| Compound | Symmetry | Functional | Remark | Energy of mixing ΔE_mix (reference states: SnTe and PbTe, both in space group Fm-3m) [meV per atom] |
|---|---|---|---|---|
| Sn3PbTe4 | Pm-3m | MACE-MPA-0 (machine-learned potential) | doubtful: the cell and its end members may not have kept one structure | 3.520 |